Computed values

When trigonal NbMoCo$_{4}$ in P$\bar{3}$m1 is calculated with HSEsol, the calculated E$_{g}$ is 0.00 eV. We ran HSE12 on the (101) surface of Sc2BiO2 in I4/mmm (7.0 Å film) (remark: doubtful: it includes the strain energy of another functional's geometry) and found that its γ$_{surf}$ is 0.96 J/m2. We ran BEEF-vdW on tetragonal TiW$_{5}$Al$_{2}$ in P$\bar{4}$m2 and found that its near-Fermi-level density of states (DOS, window half-width ≈ 0.4 eV) is 0.566 states/eV per atom. When orthorhombic Y$_{5}$Ni$_{2}$Sn in Fmmm is calculated with LDA, the near-Fermi-level density of states (DOS, window half-width ≈ 0.4 eV) is 1.090 states/eV per atom. We ran PBEsol on orthorhombic RuSb(010) in Pnma (3.8-Å-thick slab) and found that its calculated E$_{g}$ is 0.00 eV. As measured, bulk RuSb (Pnma) has a band gap of 0 eV (a metal, no gap). We ran r2SCAN on hexagonal Sc$_{6}$ZnBi$_{2}$(10$\bar{1}$0) in P$\bar{6}$2m (20.2-Å-thick slab) and found that its γ$_{surf}$ is 1.05 J/m2. When the (100) surface of MoCr3Rh4 in I4/mmm (5.6 Å film) is calculated with r2SCAN (remark: not the ground state; doubtful: it includes the strain energy of another functional's geometry), the γ$_{surf}$ is 2.40 J/m2. We ran PBEsol on a neutral Pt-on-La antisite in La3Pt2In3 in P-62m (24-atom cell, from the pure elements) and found that its E$_{f}$ is 2.45 eV. When a neutral Mg interstitial in Mg3CuAl3Ge2 in P31m (27-atom cell, from the pure elements) is calculated with r2SCAN (remark: doubtful: a label or description may not fit the structure that was computed), the E$_{f}$ is 2.81 eV. We ran AM05 on monoclinic Y$_{2}$Pd$_{5}$PtSi in Cm (remark: doubtful: it includes the strain energy of another functional's geometry) and found that its mixing enthalpy with respect to R$\bar{3}$m Y$_{2}$Pt$_{6}$Si and R$\bar{3}$m Y$_{2}$Pd$_{6}$Si is -8.504 meV atom⁻¹. When orthorhombic KLaYMnO$_{5}$ in Imm2 is calculated with HISS (remark: doubtful: the cell and its end members may not have kept one structure), the mixing enthalpy with respect to Immm KY$_{2}$MnO$_{5}$ and Immm KLa$_{2}$MnO$_{5}$ is 13.83 meV atom⁻¹. When strontium replacing lanthanum (Sr$_{\mathrm{La}}$) in tetragonal BaLaO in P4/nmm (1 of 8 replaced) is calculated with PBEsol, the substitution energy is -0.05 eV. We ran PBEsol on Nb substituting for Sc in ScZrRh2 in P4/mmm (1 in 8) and found that its near-Fermi-level density of states (DOS, window half-width ≈ 0.4 eV) is 0.720 states/eV per atom. We ran r2SCAN on a (010)-oriented slab of Nb$_{5}$Ni (parent-cubic {110} orientation, thickness of about 13 Å, with replacement of the outermost niobium by tantalum) and found that its work function φ is 4.67 eV. When hexagonal YAuSi(11$\bar{2}$0) in P6$_{3}$mc (6.4-Å-thick slab) is calculated with optB88-vdW, the γ$_{surf}$ is 1.63 J/m2. We ran PBEsol+D3(BJ) on a neutral selenium vacancy (V$_{\mathrm{Se}}$) in monoclinic Ba$_{2}$Cu$_{2}$SSe$_{2}$ in C2/m (pure-element reservoirs, 28-atom supercell) (remark: doubtful: it includes the strain energy of another functional's geometry) and found that its E$_{f}$ is 4.09 eV.